{"compound": "Si3H8* + Cl* → SiH3SiH2SiH2* + HCl* step on Si-terminated CoSi2(111) bearing a Cl precoverage of 9.0 atoms per nm²", "system": "surface cell area 1.12 nm²", "method": "r2SCAN+rVV10//rev-vdW-DF2", "remark": "not checked against measurements; the surface itself rearranges; the layer rearranges into a higher form than its reference, and a lower one may exist; may include a further rebuilding of the surface", "ΔE of reaction with adsorbates at infinite separation [eV]": 0.47}
{"compound": "the reaction NH* + O* → OH* + N* on Si/Ti-terminated Ti5Si3(0001)", "method": "harmonic transition-state theory on rev-vdW-DF2", "remark": "this method missed its lab check on barriers; the program warned about an electronic state; an adsorbed atom has sunk below the surface; a much lower path may exist", "log10 of the forward rate constant in s⁻¹ at 200 °C, per site at unit coverages": -22.4, "log10 of the forward rate constant in s⁻¹ at 300 °C, per site at unit coverages": -16.3, "log10 of the forward rate constant in s⁻¹ at 400 °C, per site at unit coverages": -12.0, "log10 of the reverse rate constant in s⁻¹ at 300 °C, per site at unit coverages": -18.9}
{"compound": "amorphous Ga-Zn-O with Ga:Zn = 5:1", "system": "O atom (bonded to 2 Ga and 1 Zn at 1.85 to 1.97 Å), pristine, quenched model 5", "method": "LAK on r2SCAN geometries", "remark": "such values missed their lab check; a learned potential made the glass", "¹⁷O quadrupolar coupling constant C_Q [MHz]": 4.78}
{"compound": "the gas-phase dissociative ionization e⁻ + SeH(OSiMe3) → SeH + OSiMe3⁺ (rearranged) + 2 e⁻", "method": "PBE0-D3(BJ)//ωB97X-D3(BJ)", "remark": "not checked against measurements", "thermodynamic threshold (T = 0 K) [eV]": 8.63}
{"compound": "In vacancy in the interfacial region of pseudomorphic In0.5Ga0.5As on InP(001)", "system": "In0.5Ga0.5As side of interface 1, depth 5.1 Å, 4 As first neighbours", "method": "HSE06", "remark": "one site in one model; this method missed its lab check", "effective electron correlation energy, U_eff, of the defect in charge state -2 [eV]": 0.24}
{"compound": "amorphous In-Zn-O with In:Zn = 1:3", "system": "O atom (bonded to 1 In and 3 Zn; 3.03 Å from the defect) at interstitial H (charge +1; as a hydroxyl; nearest metals Zn at 2.3 Å, Zn at 2.4 Å, In at 2.7 Å, Zn at 2.9 Å and Zn at 3.2 Å)", "method": "LAK on r2SCAN geometries", "remark": "such values missed their lab check; a learned potential made the glass; includes a lasting rearrangement of the glass; the sign means little, as η is near 1", "¹⁷O quadrupolar coupling constant C_Q [MHz]": -2.22}
{"compound": "(2×1)-reconstructed Si0.5Ge0.5(100) surface with every dimer atom capped by a single Cl", "system": "one impact of a neutral 25 eV Ar atom, normal incidence at 0 K, aimed 0.1 Å off the highest Si, the path missing an Cl 1.9 Å above the top by 0.64 Å and a top-level Si by 0.10 Å, z measured downward from the host's highest atom, negative above it", "method": "r2SCAN molecular dynamics", "remark": "one trajectory, not a mean", "potential energy gained by the system at time 43.1 fs [eV]": 2.68, "potential energy gained by the system at time 60.6 fs [eV]": 7.13, "potential energy gained by the system at time 129.9 fs [eV]": 16.62, "potential energy gained by the system at time 255.3 fs [eV]": 12.63, "potential energy gained by the system at time 381.3 fs [eV]": 10.27, "potential energy gained by the system at time 465.3 fs [eV]": 9.98}
{"compound": "(0001) surface of α-Al2O3, hydroxylated with 5.1 terminal and 5.1 bridging OH per nm²", "system": "reaction O-H* + Si2Cl6 → O-Si(SiCl3)Cl2* + HCl (first ligand exchange; SiCl3 = trichlorosilyl), 1.37 nm² supercell", "method": "HSE06-D3(BJ)//r2SCAN+rVV10", "remark": "r2SCAN+rVV10 missed its lab check on barriers; a higher saddle may lie on the way", "energy barrier relative to the adsorbed reactants [eV]": 0.16, "relative energy of the TS (separated reactants = 0) [eV]": -0.52, "transition-state energy relative to the adsorbed products [eV]": 0.70, "overall Ea (max. rise from any state to a later state, incl. desorption) [eV]": 0.26}
{"compound": "gas-phase reaction Ru(C2H5)Cp(CO)2 + SiH(CH3)3 → RuHCp(CO)2 + Si(CH2CH3)(CH3)3", "method": "PW6B95-D3(BJ)//ωB97X-D3(BJ)", "remark": "not checked against measurements; part of the path wasn't followed, so the barrier may be higher", "activation enthalpy at 298 K relative to the separated reactants on the singlet surface [kJ mol⁻¹]": 184.3}
{"compound": "hydrogenated amorphous silicon, with 10% H (modelled as H12Si108)", "system": "reaction Si-H + NH3 → Si-NH2 + H2 of one molecule with one Si-H bond, at one 1.51 Å bond picked for a low product, with the attacked Si bonded to 1 H and 3 Si, and the leaving H to 1 Si", "method": "r2SCAN+rVV10", "remark": "a learned potential made the glass; some cells of the glass have a lower form", "ΔZPE of the pre-reaction complex (vs. free molecule + bare glass) [eV]": 0.06, "zero-point vibrational energy correction to ΔE_rxn (from the separated molecule and glass, by-product taken out to the gas phase) [eV]": -0.15}
{"compound": "freestanding HfO2 membrane with (100) faces and 5 cation layers, derived from the centrosymmetric Pbcn polymorph", "system": "indexed with a = 4.9 Å, b = 5.7 Å, c = 5.2 Å, no adsorbates", "method": "r2SCAN on r2SCAN+rVV10 geometries", "remark": "not checked against measurements; it may have no barrier to the lower form; only metastable", "specific surface energy (mean of both faces) [J/m^2]": 2.12, "energy with respect to the bulk monoclinic (P21/c) phase [meV per cation]": 877.3, "magnitude of the vacuum potential step across the slab [eV]": 0.00}
{"compound": "a single Re adatom on Rh(110)", "method": "PBEsol", "remark": "the adatom is metastable, as it's lower once it enters or rearranges the surface", "energy change on exchange with a top-layer atom [eV]": -0.980}
{"compound": "homogeneous gas-phase protolytic reaction between HfF4 and CH3SH producing Hf(CH3S)F3 and HF", "method": "PBE0-D3(BJ)//ωB97X-D3(BJ)", "remark": "the same calculation in ωB97M-V missed its lab check on transition metals' reaction enthalpies", "molar reaction enthalpy ΔrH at T = 298 K [kJ mol⁻¹]": 88.5}
{"compound": "amorphous In-Ga-Zn oxide (In:Ga:Zn = 2:3:1)", "system": "O atom (bonded to 4 In; 3.73 Å from the defect) at an O vacancy (charge +2; the missing O was bonded to 2 In, 1 Ga and 1 Zn; nearest metals In at 2.3 Å, In at 2.6 Å, Zn at 2.7 Å, Ga at 2.7 Å and In at 3.4 Å)", "method": "HSE06 on r2SCAN geometries", "remark": "such values missed their lab check; a learned potential made the glass", "¹⁷O quadrupolar coupling constant C_Q [MHz]": -1.66}
{"compound": "reaction Ru(dmpd)2* → Ru(CH3C(CH)CHC(CH2)CH3)(dmpd)* + H* on Ru(0001) precovered with 7.5 O per nm²", "system": "1.59 nm² cell, dmpd: 2,4-dimethylpentadienyl", "method": "r2SCAN+rVV10//rev-vdW-DF2", "remark": "the same calculation in rev-vdW-DF2 missed its lab check on clean surfaces' barriers", "energy barrier for the surface reaction from the adsorbed initial state [eV]": 0.27, "change in apparent activation energy relative to the clean surface, both measured from the gas phase [eV]": 0.54}
{"compound": "Ge diffusion in fcc Ir (bulk)", "method": "r²SCAN", "remark": "this method missed its lab check", "vacancy-mediated migration barrier of substitutional Ge on Ir sites, as an Ge–vacancy pair [eV]": 2.17}
{"compound": "HfZrO4", "space_group": "Pc", "system": "W on Hf's site, polar orthorhombic phase, Hf and Zr in alternate (001) planes, charge 0, spin 1, about C1 symmetry, nucleus: O with 1 W at 2.09 Å, 2 Zr at 2.16 to 2.27 Å and 1 Hf at 2.23 Å, 2.09 Å from the atom with the most spin", "method": "DD-PBE0 on HSE06 geometries", "¹⁷O isotropic hyperfine coupling constant [MHz]": 1.06, "electron–nuclear dipolar coupling constant T for ¹⁷O (A∥ = A_iso + 2T) [MHz]": 1.97, "e²qQ/h for ¹⁷O [MHz]": 1.55, "atomic spin population (Voronoi partitioning) [electrons]": 0.063}
{"compound": "amorphous In-Ga-Zn oxide (In:Ga:Zn = 4:2:3)", "system": "O atom (neighbours In at 2.11 Å (which has 5 O), In at 2.11 Å (5 O), In at 2.12 Å (5 O); 2.59 Å from the defect) at an O vacancy (charge +2; the missing O was bonded to 4 In; nearest metals In at 2.3 Å, In at 2.5 Å, In at 2.6 Å, Zn at 3.2 Å and In at 3.4 Å)", "method": "LAK with a full core hole on r2SCAN geometries", "remark": "such values missed their lab check; a learned potential made the glass", "O K-edge XAS onset shift vs. the same atom in the defect-free structure [eV]": -0.03, "shift of the intensity-weighted mean energy of the O K-edge absorption vs. the same atom with the defect absent [eV]": -0.07}
{"compound": "surface-hydroxylated anatase TiO2(001) (4.7 OH_t/nm²)", "system": "C atom (bonded to H and 2 N) of intact adsorbed imidazole, at a coverage of 0.78/nm²", "method": "HSE06 ΔSCF on r2SCAN+rVV10 geometries", "remark": "not checked against measurements; the real surface's full reconstruction is left out", "core-level C 1s binding-energy shift (relative to C bonded to H and 2 N in gaseous imidazole) [eV]": 0.36}
{"compound": "one HCl molecule on free-standing monolayer h-BN with a ten-atom hole (two fused rings) whose 8 rim atoms each carry one H", "system": "the relaxed defect's two sides differ, and one is called the upper, in its physisorption well on the upper side on the way in", "method": "r2SCAN+rVV10", "largest atomic shift in the 2D host lattice [Å]": 0.41, "total m_spin [μ_B]": 0.00}
{"compound": "a 3-atom Mo cluster on Mo(110), with half a layer of O in threefold hollows (2×1)", "system": "lowest form found, including any reaction with the surface", "method": "RPBE", "remark": "the same calculation in r2SCAN+rVV10 missed its lab check; it reacts with the surface, and a lower structure may well be missing", "energy per metal atom referenced to the bulk phase of the metal [eV]": 0.79}
{"compound": "Ru2Al3", "space_group": "I4/mmm, no. 139", "system": "B interstitial (B_i), energetically preferred site, surrounded by 2 Al and 4 Ru, B chemical potential from rhombohedral α-B", "method": "r²SCAN", "remark": "not checked against measurements", "solution energy E_sol excluding zero-point energy [eV]": 1.01}
{"compound": "pristine (001) facet of C54-type TiSi2", "system": "Cl atom (bonded to Mo, and to Ti of the surface; one of 4 alike) of intact adsorbed MoCl5, at a coverage of 0.64/nm²", "method": "PBEsol ΔSCF on r2SCAN+rVV10 geometries", "remark": "not checked against measurements; the thin slab distorts; the surface is metastable, as it has a lower form; at best metastable, as a reacted form is lower", "ΔBE(Cl 2p3/2) vs. Cl bonded to H in HCl(g) (adsorbate-free surface work function Φ added) [eV]": -4.91}
{"compound": "palladium silicide", "space_group": "P-62m, no. 189", "system": "Na in solid solution, chemical potentials bounded by the elemental phases or spontaneous vacancy formation, competing compounds not considered", "method": "r²SCAN", "remark": "not checked against measurements", "equilibrium activation energy for diffusion by the interstitial mechanism, relative to its most stable site (Pd-rich limit) [eV]": 3.97, "equilibrium activation energy for diffusion by the interstitial mechanism, relative to its most stable site (Si-rich limit) [eV]": 3.77}